Relaxed structures from a DFT study of interstitial H near the interface of ZrO2/SiO2 on Si(001)

They can include metastable forms and reference structures, such as a clean host or a free molecule. Learned potentials proposed many of the starting structures, and made any amorphous part.

A periodic cell (H5O130Si122Zr33, net moment 1 μB), relaxed in r2SCAN:
290
Lattice="10.8885 0 0 0 10.8885 0 1.0815 -0.3679 38.1182" pbc="T T T"
O 2.852 2.73 0.208
Si 4.033 3.854 0.293
O 8.315 8.112 0.261
Si 9.458 9.267 0.276
Si 1.587 1.729 0.432
Si 2 7.036 0.38
Si 4.104 9.382 0.429
Si 7.195 6.964 0.51
Si 7.512 1.794 0.57
Si 9.187 3.577 0.617
Si 2.828 0.047 1.634
Si 0.243 8.142 1.565
Si 8.483 0.021 1.738
Si 5.678 2.778 1.673
Si 3.028 5.459 1.744
Si 8.309 5.376 1.819
Si 5.631 8.192 1.767
Si 0.097 2.76 1.881
Si 4.274 1.373 2.99
Si 9.785 6.789 3.012
Si 1.53 9.526 3.015
Si 1.562 4.152 3.086
Si 4.338 6.802 3.147
Si 7.034 9.57 3.062
Si 9.78 1.292 3.217
Si 6.927 4.098 3.179
Si 5.63 0.024 4.408
Si 2.93 2.732 4.401
Si 2.91 8.186 4.415
Si 8.404 8.161 4.392
Si 8.347 2.703 4.472
Si 0.213 5.483 4.464
Si 0.256 10.83 4.517
Si 5.642 5.462 4.557
Si 1.605 1.366 5.809
Si 6.98 1.355 5.808
Si 4.251 4.075 5.824
Si 9.734 4.086 5.8
Si 1.567 6.838 5.805
Si 7.057 6.83 5.824
Si 4.286 9.539 5.785
Si 9.735 9.491 5.817
Si 8.361 -0.013 7.146
Si 2.951 0.012 7.189
Si 0.214 2.721 7.163
Si 5.636 2.724 7.169
Si 8.391 5.444 7.192
Si 2.909 5.464 7.166
Si 0.203 8.152 7.193
Si 5.662 8.184 7.167
Si 9.715 1.353 8.504
Si 1.561 4.107 8.522
Si 6.998 4.077 8.525
Si 4.296 6.801 8.52
Si 1.57 9.521 8.523
Si 7.027 9.536 8.535
Si 4.313 1.373 8.551
Si 9.742 6.8 8.564
Si 5.692 0.018 9.904
Si 11.055 -0.03 9.864
Si 8.345 2.699 9.889
Si 2.956 2.777 9.875
Si 5.649 5.438 9.901
Si 11.095 5.435 9.921
Si 2.95 8.174 9.889
Si 8.365 8.162 9.918
Si 1.564 1.368 11.103
Si 9.678 4.078 11.23
Si 1.586 6.813 11.246
Si 4.355 9.525 11.228
Si 7.022 1.352 11.322
Si 4.321 4.096 11.312
Si 6.989 6.801 11.268
Si 9.705 9.525 11.298
Si 2.968 0.078 12.446
Si 11.061 2.646 12.468
Si 8.333 5.439 12.64
Si 2.966 5.511 12.644
Si 11.11 8.161 12.618
Si 8.324 -0.052 12.73
Si 5.68 2.722 12.711
Si 5.678 8.174 12.676
Si 1.526 4.037 13.736
Si 1.674 9.591 13.777
Si 9.786 1.307 13.947
Si 4.279 1.302 13.977
Si 9.735 6.805 13.972
Si 7.009 4.098 14.104
Si 4.249 6.915 14.088
Si 6.997 9.477 14.194
Si 2.615 2.519 15.11
Si 10.946 5.173 15.121
Si 0.554 0.167 15.201
Si 8.74 2.925 15.257
Si 3.277 8.769 15.278
Si 5.098 10.399 15.299
Si 5.837 5.764 15.385
Si 8.246 7.846 15.506
O 1.556 1.384 15.617
O 9.857 4.058 15.687
O 7.07 6.755 15.771
H 0.868 5.797 16.186
O 3.027 3.347 16.431
O 8.246 2.115 16.578
O 11.189 10.228 16.581
H 5.386 -0.052 16.693
O 2.472 8.646 16.714
O 5.078 5.47 16.784
O 8.918 8.119 16.967
Si 1.274 9.359 17.585
O 6.456 3.534 17.68
Si 7.84 2.748 18.033
Si 2.568 3.39 17.998
O 10.037 5.932 17.961
O 1.052 4.004 18.096
Si 5.324 4.611 18.14
Si 9.777 7.51 18.23
O 11.218 8.244 18.253
O 9.19 3.541 18.487
O 2.626 1.896 18.571
O 3.834 4.182 18.653
Si 10.484 4.531 18.677
O 1.944 10.28 18.712
O 7.388 1.666 19.102
O 6.048 5.385 19.336
H 5.255 8.044 19.47
Si 2.033 0.775 19.566
O 8.989 7.732 19.633
O 11.422 1.282 19.933
O 6.601 10.255 20.09
O 10.699 4.79 20.237
Si 7.493 0.67 20.376
O 9.087 0.342 20.489
O 2.904 0.591 20.894
Si 6.365 5.117 20.899
Si 10.371 1.06 21.126
Zr 5.846 8.717 21.087
O 7.82 4.501 21.202
Si 9.14 8.014 21.241
O 5.254 4.089 21.511
O 6.28 6.589 21.572
O 10.321 8.977 21.592
O 7.077 1.341 21.771
O 3.292 5.785 21.751
Zr 9.725 4.498 21.902
O 10.045 2.448 21.957
O 7.749 8.544 21.957
O 9.308 6.619 22.111
O 4.134 8.292 22.122
O 2.818 3.158 22.224
O 1.538 7.692 22.219
Si 3.877 4.364 22.282
O 11.006 0.289 22.401
Si 2.999 7.185 22.498
O 5.051 10.571 22.683
Zr 3.205 0.998 22.827
O 11.306 4.849 23.221
Zr 11.524 9.223 23.185
Zr 7.533 6.67 23.367
O 2.488 9.986 23.427
Zr 6.483 0.902 23.615
O 4.853 2.096 23.758
O 1.601 1.798 23.854
O 3.828 4.606 23.934
O 6.452 5.028 23.936
O 8.848 4.886 23.998
Zr 10.419 1.54 24.051
O 8.406 2.029 24.123
Zr 1.84 3.808 24.236
O 3.292 7.176 24.162
O 5.864 7.609 24.184
Zr 4.437 9.222 24.175
Zr 10.403 6.022 24.835
O 11.432 7.83 24.766
O 10.598 10.599 24.841
O 8.693 7.46 24.866
O 6.275 10.127 24.901
Zr 7.519 3.633 25.133
Zr 5.009 5.943 25.102
O 3.742 0.343 25.208
O 10.957 3.111 25.347
O 1.35 5.473 25.595
O 6.562 1.665 25.668
Zr 4.518 2.242 25.88
O 2.682 3.048 26.025
O 5.59 4.034 26.075
Zr 2.118 7.315 26.117
O 3.696 8.764 26.113
O 6.678 6.276 26.48
O 8.57 9.763 26.635
O 3.739 6.027 26.663
O 9.733 5.991 26.718
Zr 6.772 -0.222 26.819
Zr 8.266 7.589 26.872
Zr 10.493 10.408 26.901
O 1.45 0.79 27.003
O 1.263 9.124 27.005
Zr 3.023 10.462 27.005
O 9.908 1.461 27.146
O 7.979 3.734 27.062
Zr 0.909 2.742 27.236
O 4.708 0.863 27.507
O 6.433 8.84 27.691
Zr 6.473 4.895 28.028
O 9.96 7.954 28.135
O 1.843 6.852 28.203
O 7.263 1.091 28.329
O 10.369 3.92 28.35
Zr 8.87 2.468 28.544
O 2.216 3.76 28.476
O 4.878 3.621 28.585
Zr 3.323 5.471 28.638
O 8.001 6.171 28.712
Zr 9.935 5.876 28.881
O 5.18 6.376 29.021
O 2.805 9.639 29.001
O 10.595 10.339 29.037
Zr 11.714 8.52 29.121
Zr 5.586 1.827 29.359
Zr 5.756 8.324 29.538
O 0.851 1.873 29.554
O 7.268 3.432 29.578
O 5.382 10.485 29.871
O 3.689 1.483 30.061
O 11.014 6.98 30.298
Zr 2.319 2.952 30.372
O 9.209 1.842 30.476
O 2.848 5.11 30.553
O 7.372 8.221 30.559
Zr 3.546 10.333 30.686
Zr 10.859 0.482 30.765
O 9.525 4.633 30.949
O 4.408 8.459 31.101
O 0.976 9.379 31.053
O 5.828 2.466 31.445
Zr 7.897 3.225 31.573
O 1.927 0.88 31.82
O 1.035 3.679 31.882
Si 7.682 8.417 32.128
Si 10.559 4.502 32.167
O 3.502 3.383 32.26
O 7.056 4.932 32.276
Zr 11.146 7.896 32.309
O 9.146 7.876 32.423
O 9.854 0.047 32.49
O 2.393 7.217 32.467
O 7.411 9.958 32.526
Zr 2.501 5.18 32.646
Si 4.816 2.588 32.709
O 11.2 5.831 32.815
O 7.806 1.711 32.872
O 3.175 9.843 32.924
O 6.495 7.586 32.961
Si 8.383 0.233 33.127
O 4.236 1.129 33.144
Si 2.725 0.484 33.193
O 4.721 5.934 33.189
Zr 4.063 7.969 33.159
O 9.764 3.599 33.304
Si 6.366 5.938 33.294
O 5.428 3.309 34.052
O 11.195 8.714 34.148
O 1.905 0.784 34.527
O 2.388 5.194 34.634
O 7.183 5.83 34.714
O 8.247 0.051 34.761
Si 9.976 3.44 34.941
O 3.395 7.612 35.048
O 11.496 2.887 35.319
O 8.791 2.504 35.498
O 9.628 4.906 35.531
O 9.245 7.465 35.474
Si 1.944 1.956 35.644
O 3.476 2.54 35.573
Si 5.102 2.792 35.565
Si 2.416 6.45 35.64
Si 10.745 8.132 35.564
O 6.19 1.572 35.749
Si 8.475 6.054 35.671
Si 7.803 1.238 35.754
O 11.807 6.987 35.988
O 5.429 3.8 36.823
O 10.784 9.227 36.813
O 1.855 1.26 37.12
O 2.855 5.867 37.113
O 7.845 5.997 37.182
O 8.14 0.764 37.266
H 5.835 9.584 37.339
H 10.781 3.654 37.427
O 4.102 7.875 38.095

A periodic cell (H5O130Si122Zr33, net moment 1 μB), relaxed in r2SCAN:
290
Lattice="10.8885 0 0 0 10.8885 0 1.0815 -0.3679 38.1182" pbc="T T T"
O 2.87 2.734 0.155
O 8.331 8.116 0.218
Si 4.047 3.861 0.294
Si 9.47 9.277 0.289
Si 1.605 1.739 0.426
Si 2.012 7.051 0.399
Si 4.115 9.388 0.44
Si 7.21 6.977 0.513
Si 7.522 1.803 0.583
Si 9.195 3.581 0.624
Si 2.836 0.055 1.63
Si 0.253 8.152 1.565
Si 8.491 0.025 1.737
Si 5.686 2.785 1.669
Si 3.041 5.463 1.738
Si 8.318 5.387 1.814
Si 5.645 8.197 1.767
Si 0.116 2.764 1.871
Si 4.284 1.38 2.994
Si 9.795 6.795 3.019
Si 1.543 9.533 3.022
Si 1.575 4.157 3.091
Si 7.045 9.574 3.072
Si 9.797 1.296 3.215
Si 6.939 4.104 3.179
Si 4.354 6.802 3.151
Si 5.64 0.028 4.408
Si 2.942 2.737 4.4
Si 2.924 8.188 4.411
Si 8.416 8.166 4.394
Si 8.362 2.706 4.464
Si 0.226 5.488 4.462
Si 0.268 10.836 4.518
Si 5.657 5.465 4.558
Si 1.62 1.37 5.816
Si 6.994 1.361 5.809
Si 4.264 4.078 5.83
Si 9.747 4.089 5.802
Si 1.581 6.842 5.809
Si 7.071 6.834 5.832
Si 4.298 9.54 5.791
Si 9.748 9.495 5.824
Si 8.373 -0.008 7.144
Si 2.963 0.014 7.19
Si 0.227 2.724 7.162
Si 5.65 2.726 7.17
Si 8.406 5.446 7.193
Si 2.922 5.467 7.165
Si 0.218 8.155 7.194
Si 5.674 8.187 7.168
Si 9.73 1.355 8.509
Si 1.575 4.109 8.527
Si 7.014 4.077 8.532
Si 4.307 6.803 8.525
Si 1.583 9.522 8.533
Si 7.04 9.541 8.539
Si 4.327 1.373 8.558
Si 9.758 6.801 8.572
Si 5.705 0.018 9.907
Si 11.07 -0.027 9.866
Si 8.362 2.699 9.889
Si 2.967 2.776 9.875
Si 5.661 5.438 9.898
Si 11.11 5.434 9.924
Si 2.963 8.171 9.893
Si 8.381 8.17 9.915
Si 1.575 1.371 11.116
Si 9.699 4.071 11.24
Si 4.365 9.526 11.238
Si 7.04 1.351 11.328
Si 4.332 4.096 11.313
Si 1.599 6.81 11.259
Si 7.003 6.805 11.263
Si 9.72 9.529 11.307
Si 2.977 0.074 12.448
Si 11.077 2.644 12.485
Si 8.35 5.446 12.62
Si 2.979 5.503 12.65
Si 11.123 8.163 12.62
Si 8.344 -0.047 12.74
Si 5.691 2.72 12.705
Si 5.693 8.171 12.672
Si 1.551 4.027 13.767
Si 1.68 9.593 13.797
Si 4.293 1.298 13.977
Si 9.798 1.311 13.982
Si 9.747 6.8 13.973
Si 7.026 4.109 14.085
Si 4.27 6.907 14.093
Si 7.016 9.47 14.198
Si 2.641 2.497 15.126
Si 10.957 5.174 15.121
Si 0.569 0.164 15.222
Si 8.747 2.959 15.246
Si 3.295 8.759 15.269
Si 5.11 10.388 15.287
Si 5.86 5.756 15.37
Si 8.255 7.832 15.499
O 1.579 1.372 15.662
O 9.865 4.075 15.731
O 7.072 6.755 15.825
H 0.861 5.806 16.2
O 3.078 3.287 16.477
O 8.206 2.191 16.584
O 11.22 10.23 16.628
H 5.384 -0.066 16.688
O 2.511 8.635 16.739
O 5.107 5.409 16.777
O 8.943 8.094 16.978
Si 1.31 9.344 17.595
O 6.523 3.598 17.941
Si 2.608 3.345 18.026
O 10.043 5.898 18.013
Si 7.884 2.732 18.076
O 1.09 3.964 18.135
Si 5.322 4.654 18.182
Si 9.805 7.49 18.222
O 11.255 8.215 18.28
O 9.262 3.458 18.585
O 2.668 1.869 18.655
O 3.849 4.176 18.697
Si 10.529 4.498 18.7
O 1.992 10.225 18.766
O 7.424 1.527 19.025
O 5.922 5.591 19.361
Si 2.115 0.712 19.629
O 9.021 7.729 19.65
O 6.665 10.045 19.952
O 0.629 1.195 20.069
Si 7.564 0.495 20.245
O 9.164 0.19 20.335
O 10.778 4.809 20.262
O 3.012 0.517 20.946
Si 6.421 5.193 20.855
Si 10.333 0.981 21.115
O 7.873 4.549 21.082
Si 9.249 7.984 21.243
H 1.168 7.424 21.346
Zr 6.023 8.809 21.338
O 5.375 4.119 21.514
O 10.578 8.784 21.529
O 6.42 6.663 21.571
O 7.188 1.088 21.688
O 3.341 5.657 21.738
O 4.136 8.18 21.825
O 9.998 2.39 21.894
Zr 9.758 4.432 21.875
O 7.944 8.636 22.048
O 9.348 6.587 22.119
O 2.918 3.082 22.2
O 1.592 7.495 22.21
Si 3.986 4.267 22.292
Si 3.151 7.08 22.43
O 10.733 0.17 22.466
O 5.364 10.25 22.616
Zr 3.219 1.036 22.89
O 11.334 4.776 23.196
Zr 11.511 9.278 23.286
O 2.51 9.853 23.319
Zr 7.619 6.625 23.401
O 5.056 1.957 23.543
Zr 6.656 0.797 23.591
O 1.494 1.744 23.701
O 3.924 4.504 23.948
O 6.489 5.013 23.929
O 8.876 4.851 23.996
Zr 10.389 1.506 24.107
O 8.41 2 24.064
O 3.356 7.162 24.07
O 5.887 7.614 24.089
Zr 1.883 3.716 24.246
Zr 4.435 9.187 24.204
O 11.484 7.789 24.711
Zr 10.453 5.96 24.826
O 8.754 7.457 24.855
O 10.668 10.542 24.873
O 3.693 0.315 25.028
O 6.2 10.12 24.971
Zr 7.505 3.597 25.136
Zr 5.056 5.928 25.104
O 10.971 3.085 25.348
O 6.589 1.662 25.612
Zr 4.49 2.251 25.632
O 1.412 5.455 25.552
O 2.649 3.008 26.058
O 5.6 4.033 26.085
Zr 2.13 7.29 26.146
O 3.7 8.758 26.092
O 6.706 6.297 26.43
O 3.767 6.045 26.639
O 8.549 9.797 26.591
O 9.813 6.017 26.714
Zr 6.719 -0.197 26.861
Zr 8.292 7.626 26.867
O 1.435 0.769 26.988
O 8.01 3.762 27.03
O 1.274 9.111 26.983
Zr 10.468 10.37 26.962
Zr 3.026 10.499 26.974
O 9.893 1.445 27.126
Zr 0.929 2.731 27.275
O 4.701 0.86 27.391
O 6.472 8.831 27.685
Zr 6.504 4.921 28.02
O 9.981 8.034 28.086
O 1.859 6.85 28.189
O 7.251 1.14 28.321
O 10.378 3.934 28.337
Zr 8.884 2.481 28.535
O 2.225 3.791 28.478
O 4.884 3.715 28.633
Zr 3.376 5.472 28.655
O 8.038 6.218 28.663
Zr 9.969 5.892 28.868
O 5.223 6.41 28.99
O 2.815 9.678 28.955
Zr 0.864 8.539 29.12
O 10.618 10.359 29.053
Zr 5.574 1.887 29.327
O 0.874 1.893 29.516
O 7.299 3.482 29.544
Zr 5.783 8.351 29.541
O 5.389 10.511 29.806
O 3.695 1.51 30.01
O 11.026 7.012 30.263
Zr 2.331 2.984 30.371
O 9.239 1.872 30.453
O 2.863 5.148 30.542
O 7.403 8.241 30.548
Zr 3.563 10.355 30.66
Zr 10.889 0.513 30.777
O 9.552 4.67 30.92
O 1.02 9.403 31.041
O 4.415 8.493 31.07
O 5.843 2.5 31.403
Zr 7.917 3.261 31.565
O 1.949 0.917 31.791
O 1.05 3.704 31.868
Si 7.708 8.437 32.122
O 3.527 3.411 32.229
Si 10.575 4.534 32.152
O 7.065 4.961 32.248
Zr 11.177 7.931 32.33
O 9.176 7.9 32.401
O 9.869 0.076 32.471
O 2.417 7.243 32.456
O 7.435 9.98 32.505
Si 4.842 2.617 32.687
Zr 2.527 5.207 32.661
O 7.818 1.731 32.825
O 11.225 5.863 32.79
O 6.514 7.61 32.943
O 3.188 9.871 32.888
Si 8.396 0.26 33.118
O 4.263 1.146 33.082
Si 2.749 0.514 33.172
O 4.737 5.963 33.171
Zr 4.078 7.999 33.173
O 9.767 3.633 33.274
Si 6.385 5.96 33.286
O 5.449 3.329 34.028
O 11.202 8.75 34.143
O 1.925 0.81 34.496
O 2.413 5.227 34.626
O 8.259 0.082 34.741
O 7.205 5.849 34.693
Si 9.989 3.464 34.927
O 3.408 7.635 35.029
O 11.513 2.907 35.274
O 9.256 7.489 35.441
O 8.796 2.528 35.453
O 3.491 2.565 35.519
O 9.648 4.934 35.498
Si 1.961 1.976 35.632
Si 5.119 2.815 35.558
Si 10.749 8.163 35.571
O 6.205 1.588 35.713
Si 8.491 6.077 35.671
Si 2.43 6.475 35.654
Si 7.817 1.262 35.754
O 11.816 7.007 35.947
O 5.445 3.817 36.808
O 10.8 9.246 36.812
O 1.876 1.277 37.095
O 2.863 5.894 37.11
O 7.86 6.013 37.169
O 8.163 0.794 37.253
H 5.848 9.589 37.348
H 10.765 3.636 37.414
O 4.116 7.883 38.081

A periodic cell (H5O130Si122Zr33, net moment 1 μB), relaxed in r2SCAN:
290
Lattice="10.8885 0 0 0 10.8885 0 1.0815 -0.3679 38.1182" pbc="T T T"
O 2.858 2.741 0.156
O 8.32 8.124 0.22
Si 4.037 3.868 0.296
Si 9.459 9.284 0.293
Si 1.595 1.746 0.428
Si 2.001 7.058 0.403
Si 4.104 9.395 0.44
Si 7.199 6.985 0.516
Si 7.512 1.81 0.587
Si 9.184 3.589 0.626
Si 2.826 0.062 1.631
Si 0.242 8.16 1.568
Si 8.481 0.032 1.74
Si 5.675 2.793 1.67
Si 3.032 5.47 1.74
Si 8.307 5.395 1.815
Si 5.633 8.205 1.768
Si 0.105 2.772 1.872
Si 4.273 1.387 2.995
Si 9.784 6.803 3.02
Si 1.532 9.541 3.022
Si 1.564 4.165 3.092
Si 7.034 9.582 3.073
Si 9.787 1.304 3.217
Si 6.928 4.112 3.179
Si 4.344 6.811 3.152
Si 5.628 0.036 4.408
Si 2.93 2.745 4.4
Si 2.913 8.196 4.41
Si 8.405 8.173 4.394
Si 0.258 -0.044 4.519
Si 8.35 2.714 4.464
Si 0.215 5.496 4.462
Si 5.647 5.473 4.558
Si 1.609 1.378 5.815
Si 6.983 1.369 5.808
Si 4.253 4.086 5.828
Si 9.735 4.097 5.801
Si 7.059 6.842 5.831
Si 1.569 6.851 5.808
Si 4.286 9.549 5.79
Si 9.736 9.503 5.822
Si 8.362 0.001 7.142
Si 2.952 0.022 7.189
Si 0.215 2.732 7.16
Si 5.638 2.734 7.168
Si 2.911 5.475 7.162
Si 8.394 5.454 7.192
Si 0.206 8.163 7.193
Si 5.663 8.195 7.166
Si 9.719 1.362 8.506
Si 1.563 4.117 8.523
Si 7.002 4.085 8.529
Si 4.295 6.812 8.522
Si 1.571 9.531 8.531
Si 7.028 9.55 8.535
Si 4.315 1.382 8.556
Si 9.746 6.81 8.569
Si 5.693 0.025 9.903
Si 11.058 -0.019 9.864
Si 8.349 2.706 9.885
Si 2.954 2.785 9.872
Si 5.648 5.447 9.894
Si 11.099 5.442 9.919
Si 2.951 8.18 9.89
Si 8.369 8.18 9.911
Si 1.562 1.38 11.115
Si 9.688 4.078 11.233
Si 4.352 9.535 11.236
Si 7.028 1.357 11.323
Si 4.317 4.105 11.309
Si 1.586 6.819 11.254
Si 6.99 6.816 11.256
Si 9.708 9.538 11.304
Si 2.964 0.083 12.446
Si 11.062 2.653 12.483
Si 2.965 5.512 12.646
Si 8.34 5.456 12.606
Si 11.111 8.172 12.617
Si 8.331 -0.039 12.737
Si 5.676 2.726 12.695
Si 5.68 8.179 12.669
Si 1.534 4.038 13.761
Si 1.667 9.602 13.794
Si 4.281 1.309 13.974
Si 9.783 1.32 13.982
Si 9.733 6.806 13.964
Si 7.014 4.119 14.064
Si 4.254 6.916 14.089
Si 7.003 9.477 14.194
Si 2.626 2.51 15.118
Si 10.939 5.181 15.119
Si 0.557 0.174 15.22
Si 8.724 2.972 15.236
Si 3.282 8.77 15.268
Si 5.098 10.397 15.283
Si 5.848 5.757 15.353
Si 8.24 7.833 15.49
O 1.566 1.383 15.654
O 9.843 4.084 15.726
O 7.055 6.759 15.815
H 0.836 5.812 16.202
O 3.053 3.305 16.469
O 8.157 2.214 16.569
O 11.212 10.246 16.628
H 5.373 -0.058 16.684
O 2.501 8.649 16.738
O 5.103 5.386 16.756
O 8.932 8.086 16.966
Si 1.298 9.355 17.596
Si 2.589 3.353 18.02
O 6.497 3.592 17.997
O 10.035 5.901 18.038
Si 7.864 2.728 18.075
O 1.072 3.965 18.145
Si 5.296 4.659 18.176
Si 9.794 7.497 18.219
O 11.236 8.227 18.265
O 2.673 1.874 18.64
O 9.244 3.455 18.568
O 3.822 4.191 18.69
Si 10.51 4.492 18.708
O 1.98 10.238 18.766
O 7.448 1.499 19.011
O 5.867 5.627 19.348
Si 2.1 0.73 19.618
O 8.986 7.75 19.631
O 0.608 1.236 20.021
O 6.664 10.058 19.992
Si 7.563 0.51 20.27
O 10.724 4.757 20.285
O 9.161 0.209 20.413
Si 6.357 5.206 20.834
O 2.979 0.55 20.953
O 7.804 4.509 21.002
Si 10.377 0.983 21.129
Si 9.211 7.983 21.225
Zr 5.985 8.797 21.343
O 5.331 4.129 21.509
O 6.389 6.647 21.581
O 10.466 8.854 21.561
O 7.159 1.149 21.687
Zr 9.61 4.404 21.832
O 3.308 5.69 21.821
O 10.021 2.387 21.937
O 4.12 8.197 21.931
O 9.286 6.561 22.061
O 7.894 8.605 22.06
O 2.894 3.108 22.257
Si 3.965 4.298 22.323
O 1.526 7.48 22.32
O 10.905 0.199 22.449
Si 3.053 7.131 22.492
H 0.959 5.705 22.554
O 5.378 10.258 22.625
Zr 3.21 1.029 22.901
O 11.43 4.965 23.056
Zr 0.669 9.161 23.215
O 2.542 9.873 23.35
Zr 7.626 6.666 23.411
O 5.048 1.956 23.549
Zr 6.659 0.805 23.59
O 1.534 1.749 23.797
O 3.97 4.502 23.985
O 8.958 4.817 23.952
O 6.552 5.029 23.962
Zr 10.416 1.476 24.089
O 8.429 1.984 24.073
O 5.914 7.626 24.112
O 3.39 7.169 24.152
Zr 4.436 9.188 24.207
Zr 1.946 3.693 24.311
O 11.451 7.773 24.792
Zr 10.433 5.948 24.937
O 8.756 7.423 24.901
O 10.635 10.529 24.858
O 6.218 10.131 24.977
O 3.711 0.339 25.055
Zr 5.076 5.943 25.123
Zr 7.538 3.584 25.153
O 10.963 3.174 25.288
O 6.596 1.677 25.612
Zr 4.515 2.269 25.636
O 1.427 5.455 25.568
O 2.668 3.02 26.103
O 5.628 4.035 26.096
Zr 2.156 7.315 26.142
O 3.718 8.793 26.127
O 6.7 6.314 26.472
O 8.554 9.793 26.627
O 3.787 6.042 26.657
O 9.784 5.985 26.778
Zr 6.722 -0.203 26.866
Zr 8.278 7.635 26.921
Zr 10.483 10.4 26.929
O 1.428 0.804 26.963
O 8.021 3.769 27.044
O 1.274 9.137 26.993
Zr 3.024 10.525 26.984
O 9.899 1.483 27.094
Zr 0.91 2.762 27.278
O 4.705 0.884 27.403
O 6.473 8.833 27.702
Zr 6.494 4.924 28.035
O 9.972 7.999 28.129
O 1.89 6.886 28.197
O 7.252 1.141 28.321
O 10.367 3.936 28.365
Zr 8.88 2.474 28.543
O 2.198 3.815 28.489
O 4.875 3.717 28.638
Zr 3.369 5.488 28.665
O 8.012 6.225 28.707
Zr 9.941 5.888 28.937
O 5.217 6.413 29.016
O 2.797 9.713 28.969
O 10.603 10.368 29.038
Zr 0.854 8.547 29.121
Zr 5.568 1.889 29.328
O 0.868 1.894 29.507
O 7.295 3.479 29.549
Zr 5.774 8.353 29.558
O 5.384 10.52 29.811
O 3.689 1.523 30.016
O 11.045 7.005 30.284
Zr 2.319 2.991 30.374
O 9.234 1.881 30.462
O 2.863 5.148 30.555
O 7.398 8.255 30.558
Zr 3.559 10.371 30.669
Zr 10.881 0.512 30.769
O 9.54 4.687 30.936
O 0.995 9.41 31.042
O 4.406 8.504 31.079
O 5.834 2.505 31.409
Zr 7.904 3.261 31.573
O 1.938 0.921 31.79
O 1.035 3.71 31.869
Si 7.703 8.44 32.133
O 3.511 3.409 32.24
Si 10.565 4.541 32.167
O 7.055 4.964 32.252
Zr 11.172 7.937 32.337
O 9.17 7.897 32.405
O 9.862 0.08 32.469
O 2.409 7.247 32.463
O 7.429 9.982 32.522
Si 4.83 2.617 32.691
Zr 2.519 5.21 32.667
O 7.809 1.732 32.832
O 11.217 5.866 32.809
O 6.506 7.612 32.947
O 3.168 9.873 32.895
Si 8.393 0.263 33.124
O 4.252 1.142 33.079
Si 2.734 0.518 33.174
O 4.728 5.968 33.176
Zr 4.067 8.004 33.181
O 9.755 3.637 33.282
Si 6.375 5.963 33.291
O 5.44 3.329 34.03
O 11.192 8.759 34.149
O 1.91 0.82 34.496
O 2.408 5.231 34.633
O 8.262 0.09 34.748
O 7.196 5.852 34.697
Si 9.979 3.471 34.936
O 3.398 7.64 35.036
O 11.503 2.915 35.279
O 9.245 7.496 35.444
O 8.784 2.538 35.462
O 3.482 2.567 35.521
O 9.639 4.942 35.504
Si 1.95 1.983 35.635
Si 5.11 2.817 35.561
Si 10.739 8.17 35.576
O 6.196 1.59 35.715
Si 8.481 6.085 35.675
Si 2.42 6.479 35.659
Si 7.809 1.267 35.76
O 11.805 7.012 35.949
O 5.436 3.821 36.809
O 10.791 9.253 36.816
O 1.865 1.283 37.097
O 2.85 5.899 37.116
O 7.848 6.021 37.172
O 8.153 0.799 37.258
H 5.836 9.595 37.347
H 10.754 3.643 37.416
O 4.104 7.889 38.082
